{"compound": "Cu2RbSbBr6", "space_group": "R-3, no. 148", "method": "r2SCAN+rVV10", "energy above hull [meV/atom]": 89, "cohesive energy [eV/atom]": 2.82, "density [g/cm³]": 3.96, "formation energy with spin-orbit coupling [eV/atom]": -0.737}
{"compound": "GeAsTe3", "space_group": "P21/m, no. 11", "method": "r2SCAN+rVV10", "states at Fermi level with spin-orbit coupling [per eV per atom]": 0.37}
{"compound": "Sc2GeAs", "space_group": "R-3m", "method": "r2SCAN", "calculated band gap [eV]": 0.0}
{"compound": "Al9Ni2Sr", "space_group": "P6/mmm, no. 191", "method": "r2SCAN", "bulk modulus [GPa]": 88}
{"compound": "C8H14Cu2N6O5", "space_group": "C2/c, no. 15", "method": "r2SCAN+rVV10", "field gradient Vzz (Cu) [×10²¹ V/m²]": 5.50, "field gradient's asymmetry (Cu)": 0.88, "quadrupole coupling size (Cu) [MHz]": 29.3, "highest NQR line (Cu) [MHz]": 16.4}
{"compound": "Sn4Ru4Sr3", "space_group": "I-43m, no. 217", "method": "r2SCAN", "wavelength (dip in reflectance) [nm]": 570, "reflectance (dip in reflectance) [%]": 39}
{"compound": "MoTlO2F3", "space_group": "Imma, no. 74", "method": "r2SCAN+rVV10 shifted to the HSE06 gap", "onset of direct absorption at 1 per μm [eV]": 4.49, "calculated onset above band gap [eV]": 0.15, "onset of direct absorption at 10 per μm [eV]": 5.10, "direct absorption at 589 nm [per μm]": 0.00, "efficiency of an ideal solar cell 0.5 μm thick by direct absorption [%]": 0.0}
{"compound": "FeRbSeS", "space_group": "C2/m, no. 12", "method": "r2SCAN+rVV10", "calculated least direct gap [eV]": 1.36}
{"compound": "ScIBr2", "space_group": "C2/m, no. 12", "method": "r2SCAN+rVV10", "mean electron effective mass [electron masses]": 1.80}
{"compound": "Au3PdBa3", "space_group": "Imm2, no. 44", "method": "r2SCAN", "absorption of a small sphere in water (400 to 700 nm) [μm²/μm³]": 23, "absorption of a small sphere in water (700 to 1350 nm) [μm²/μm³]": 11}
{"compound": "Ag3La2CsS5", "space_group": "Cmcm, no. 63", "method": "r2SCAN+rVV10", "hole mass (along a) [m_e]": 1.1, "hole mass (along c) [m_e]": 1.4, "hole mass (along b) [m_e]": 3.0}
{"compound": "kalistrontite (K2SrS2O8)", "method": "r2SCAN", "mean Bader basin volume (K) [Å³]": 17.5, "mean Bader basin volume (Sr) [Å³]": 16.9, "mean Bader basin volume (S) [Å³]": 3.4, "mean Bader basin volume (O) [Å³]": 15.0}
{"compound": "Y5Se2S5", "space_group": "C2/m", "method": "r2SCAN", "unscreened plasma energy of free electrons [eV]": 2.10, "least unscreened plasma energy over polarisations [eV]": 0.85, "lowest plasmon [eV]": 1.22, "interband onset [eV]": 1.54, "width of clear window above plasmon [eV]": 0.32, "sunlight absorbed by an opaque piece [%]": 76}
{"compound": "celecoxib form III (C17H14F3N3O2S)", "method": "r2SCAN+rVV10", "mean Bader basin volume (C) [Å³]": 10.1, "mean Bader basin volume (H) [Å³]": 5.8, "mean Bader basin volume (O) [Å³]": 18.4, "mean Bader basin volume (N) [Å³]": 13.7, "mean Bader basin volume (S) [Å³]": 5.6, "mean Bader basin volume (F) [Å³]": 15.2}
{"compound": "FrZnCmTe3", "space_group": "Cmcm, no. 63", "method": "r2SCAN+rVV10", "sizes of spin moments (with spin-orbit coupling, Cm) [μB]": 6.65}
{"compound": "FeCm4OS6", "space_group": "P63mc, no. 186", "method": "r2SCAN", "mean Bader charge (Fe) [e]": 1.06, "mean Bader charge (Cm) [e]": 1.90, "mean Bader charge (O) [e]": -1.34, "mean Bader charge (S) [e]": -1.22}
{"compound": "PtPdIrRh", "space_group": "R3m, no. 160", "method": "r2SCAN", "volume [Å³ per atom]": 15}
{"compound": "SnPt9Y2", "space_group": "P4/mmm, no. 123", "method": "r2SCAN", "states at the Fermi level per eV per atom of its element (Y 4d)": 0.13, "states at the Fermi level per eV per atom of its element (Pt 5d)": 0.63, "states at the Fermi level per eV per atom of its element (Sn 5s)": 0.014, "states at the Fermi level per eV per atom of its element (Sn 5p)": 0.11}
{"compound": "CoNiRa2S4", "space_group": "P4mm, no. 99", "method": "r2SCAN", "sizes of spin moments (with spin-orbit coupling, Ni) [μB]": 1.26, "sizes of spin moments (with spin-orbit coupling, Co) [μB]": 2.25, "net spin moment (with spin-orbit coupling) [μB per formula unit]": 0.05}
{"compound": "HfSbH", "space_group": "P-6m2", "method": "r2SCAN", "mean Bader basin volume (Hf) [Å³]": 13.8, "mean Bader basin volume (Sb) [Å³]": 27.7, "mean Bader basin volume (H) [Å³]": 6.4}
{"compound": "CuNi4La", "space_group": "P-6m2, no. 187", "method": "r2SCAN", "volume [Å³ per atom]": 14}
{"compound": "C3N3Cl3", "space_group": "C2/c, no. 15", "method": "HSE06", "calculated band gap [eV]": 5.2}
{"compound": "Cr3W(PO4)6", "space_group": "P1", "method": "r2SCAN+U", "calculated band gap [eV]": 0.5}
{"compound": "CuPt2Se4", "space_group": "P2/m", "method": "r2SCAN", "nearest neighbours (Cu–Se) [Å]": 2.41, "nearest neighbours (Pt–Se) [Å]": 2.45}